At the HSE06 level, a (112̄0) slab of SrLaCu₂Sb₂ (strontium lanthanum copper antimonide) [P3̄m1] (4.4-Å-thick slab) shows a work function of 3.02 eV.
According to PBEsol+DMFT, a (101̄0) slab of intermetallic MnNi₃Ga₂ [P3̄m1] (7.0-Å-thick slab) has a largest lasting moment of a d shell in the paramagnet of 3.566 μB and a largest instantaneous moment of a d shell of 3.713 μB.
At the r2SCAN level, ZrTiGe (zirconium titanium germanide) [P6̄2m] shows a volume of 18.7 Å³ per atom.
At the LDA level, a sheet of NbCoTe2 [Cmce] (2 layers) shows a density of states within about 0.2 eV of the Fermi level of 0.851 states/eV per atom.
At the rev-vdW-DF2 level, RuCoNi6Si8 [Pm] shows a density of states within about 0.4 eV of the Fermi level of 0.303 states/eV per atom.
At the HSE06 level, intermetallic NbFeNi₂ [I4/mmm] shows a density of states within about 0.2 eV of the Fermi level of 0.300 states/eV per atom, a spin polarisation near the Fermi level of -22.67 % and a largest spin moment on one atom of 2.853 μB.
According to OFR2, Ba substituting for Sr (12-fold site) in Sr9In3O2 [P-3m1] (1 in 18) (remark: doubtful: it includes the strain energy of another functional's geometry) has a substitution energy of 0.07 eV.
According to r2SCAN, a (100) slab of KCuFCl₂ [I4/mcm] (10.5-Å-thick slab) has a density of states within about 0.2 eV of the Fermi level of 0.224 states/eV per atom.
At the HSE06 level, the (100) surface of Pt4CuAl3 [Fmmm] (4.0 Å film) (remark: doubtful: it includes the strain energy of another functional's geometry) shows a surface energy of 1.77 J/m².
At the r2SCAN level, ordered Ba₂.₅Sr₀.₅Zn₃Ga [P1] (near configuration) shows a density of states within about 0.4 eV of the Fermi level of 0.766 states/eV per atom and an interaction energy of the pair (negative for attraction) of -0.007 eV.
According to HSE06, LiMnPO₅ [P1̄] has a computed widest gap near the Fermi level of 2.740 eV, a computed gap between filled and empty levels of 2.740 eV and a largest spin moment on one atom of 2.572 μB.
According to LDA, Sr substituting for Y (SrY) (site 1 of 2) in hexagonal YGaO₃ [P6₃cm] (sublattice concentration 1/6) has a net spin moment of the cell of 0.997 μB and a largest spin moment on one atom of 0.229 μB.
According to r2SCAN, Cs₂RbScAt₆ [Fm3̄m] has a lattice constant a of 12.98 Å.
According to HSE06, a (110) slab of Ti₂Nb₂CN₃ [P4mm] (10.8-Å-thick slab) has a computed band gap of 0.00 eV.
At the WC level, ordered In₀.₄Al₀.₂Ga₀.₄As₀.₈Sb₀.₂ [Cm] (remark: doubtful: it includes the strain energy of another functional's geometry) shows an energy of mixing from In2Ga3As4Sb and In2Al3As4Sb in the Imm2 structure of -1.779 meV/atom.
At the PBEsol level, LaScP2 [R-3m] shows a density of states within about 0.2 eV of the Fermi level of 0.148 states/eV per atom.
According to PBEsol, Hf5Nb4C6 [P1] has a mean distance from Nb to its 3 nearest neighbours of 2.187 Å.
At the r2SCAN+rVV10+SOC level, a neutral As monovacancy (VAs) in LaRhAsO [P4/nmm] (32-atom cell, μi = μi(pure element)) (remark: doubtful: it includes the strain energy of another functional's geometry) shows a formation energy of 2.31 eV.
According to PBEsol, a neutral O vacancy (next to 1 Cu and 1 La) in BaLaCuO4 [I4mm] (35-atom cell, from the pure elements) has a formation energy of 2.27 eV.
According to HSE03, intermetallic Hf₂V₃Co [R3̄m] (remark: doubtful: the average over energy may be far from the value at the Fermi level itself, and can even change the other way) has a density of states within about 0.4 eV of the Fermi level of 0.631 states/eV per atom.
At the BEEF-vdW level, intermetallic Ta₆Nb [C2/m] shows a density of states within about 0.2 eV of the Fermi level of 1.367 states/eV per atom.
According to PET-MAD-S 1.6 (machine-learned potential), a (001) slab of intermetallic WIr₈ [I4/mmm] (3.8-Å-thick slab) has a surface energy of 3.05 J/m².
According to BEEF-vdW, a (001) slab of CsYbI₃ (cesium ytterbium iodide) [Pnma] (16.6-Å-thick slab) (remark: doubtful: it includes the strain energy of another functional's geometry) has a surface energy of 0.22 J/m².
At the HSE06 level, Fe substituting for Mn (FeMn) in LaMn₂SiN [Cmcm] (sublattice concentration 1/12) (remark: not the ground state; doubtful: it includes the strain energy of another functional's geometry) shows a substitution energy of 0.00 eV.